{"formula": "stepped Rh(211) with one Rh atom at a depth of 4.5 Å replaced by Pd", "xc": "rev-vdW-DF2", "remark": "this method missed its lab check on pure metals", "substitution energy of Pd for Rh relative to bulk Pd and bulk Rh [eV]": 0.30}
{"formula": "chd adsorbed on Ru(0001) precovered with 5.9 CH3 per nm²", "case": "1.02 nm² cell, chd: 1,3-cyclohexadiene", "xc": "rev-vdW-DF2", "shortest C–Ru bond length between adsorbate and surface [Å]": 2.18, "shortest H–Ru bond length between adsorbate and surface [Å]": 1.91, "length of the longest C-C bond within the adsorbed species [Å]": 1.52, "length of the C–H bond in the adsorbed state [Å]": 1.15}
{"formula": "dissociation of adsorbed Al(CH3)Cl into adsorbed AlCl and CH3 on Al-terminated Al3Ta(110) with 9.3 preadsorbed C atoms per nm²", "case": "lateral cell area: 1.4 nm²", "xc": "harmonic transition-state theory on optB88-vdW//rev-vdW-DF2", "remark": "the same calculation in rev-vdW-DF2 missed its lab check on clean surfaces' barriers; the surface itself rearranges; the layer rearranges into a higher form than its reference, and a lower one may exist; an adsorbed state may be short-lived; the layer has a lower arrangement that the search missed; the search may have missed a lower arrangement of the layer; may include a further rebuilding of the surface; only an estimate, as no saddle converged; may be too fast, as any rise to the separated fragments isn't counted", "log10 of the rate constant of the forward reaction in s⁻¹ at 200 °C": 8.7, "log10 of the rate constant of the forward reaction in s⁻¹ at 300 °C": 9.4, "log10 of the rate constant of the forward reaction in s⁻¹ at 400 °C": 9.8}
{"formula": "(111) SrF2", "case": "reaction Sr* + PMe3(g) → Sr(PMe3)* at a top Sr atom (originally bonded to 7 F), A = 1.29 nm² per surface cell", "xc": "HSE06-D3(BJ)//r2SCAN+rVV10", "remark": "not checked against measurements", "reaction energy of the ligand's uptake [eV]": -0.70}
{"formula": "clean (110) surface of GaAs", "case": "N atom (bonded to 2 C and Ti, and to Ga of the surface; one of 2 alike) of intact adsorbed Ti(NMe2)4, at a coverage of 0.74/nm²", "xc": "PBEsol ΔSCF on r2SCAN+rVV10 geometries", "remark": "its lab check passed, but had no case like this", "N 1s core ionization energy (relative to the vacuum level of the surface with no adsorbate, calibrated using one experimental peak) [eV]": 403.74}
{"formula": "hexagonal IrAl3 intermetallic", "sg": "P63/mmc, #194", "case": "cleavage on the (11-20) plane, Na3As-type phase, cut through a 2.13 Å interlayer gap, Ir and Al atoms in the outermost plane of each half", "xc": "r²SCAN", "decohesion energy without relaxation at a separation of 0.15 Å beyond the equilibrium interplanar spacing [J/m^2]": 0.116, "decohesion energy without relaxation at a separation of 0.3 Å beyond the equilibrium interplanar spacing [J/m^2]": 0.394, "decohesion energy without relaxation at a separation of 0.45 Å beyond the equilibrium interplanar spacing [J/m^2]": 0.749, "decohesion energy without relaxation at a separation of 0.54 Å beyond the equilibrium interplanar spacing [J/m^2]": 0.975, "decohesion energy without relaxation at a separation of 0.6 Å beyond the equilibrium interplanar spacing [J/m^2]": 1.126, "decohesion energy without relaxation at a separation of 0.8 Å beyond the equilibrium interplanar spacing [J/m^2]": 1.609}
{"formula": "Ba,W-codoped polar orthorhombic HfO2 (Pca2₁) with 6.25% Ba and 6.25% W on the cation sites", "case": "fully relaxed, single Hf28Ba2W2O64 SQS", "xc": "r2SCAN+rVV10", "remark": "not checked against measurements; uncertain, as one strain is very soft", "bulk modulus (Voigt–Reuss–Hill average) [GPa]": 186, "shear modulus (Voigt–Reuss–Hill average) [GPa]": 96}
{"formula": "amorphous oxide of Ga and Zn in the atomic ratio 1:1", "case": "Zn atom (bonded to 5 O; 3.74 Å from the defect) at an O vacancy holding two H (charge 0; as two H on metals; the missing O was bonded to 2 Ga and 1 Zn; nearest metals Ga at 1.7 Å, Ga at 2.0 Å, Zn at 2.4 Å, Zn at 3.0 Å and Zn at 3.3 Å)", "xc": "r²SCAN", "remark": "such values missed their lab check; a learned potential made the glass", "C_Q (e²qQ/h) of ⁶⁷Zn [MHz]": -31.9, "EFG tensor asymmetry": 0.80}